DFT results

crystal  system  theory  QTAIM charge of the Zn atom [e]  combined Bader charge of the ligands [e]  Zn atom outward displacement [Å]  smallest bond length linking the zinc atom to the surface [Å]  remaining back-bond count of the Zn atom to the surface
bare (10-10) face of hexagonal wurtzite ZnO  top Zn atom (originally bonded to 3 O) carrying 1 Me2amd (the surface has 1 H on its O atoms; Me2amd = N,N'-dimethylacetamidinate), 1.34 nm² supercell  r²SCAN+rVV10  1.28  -0.53  0.38  1.93  3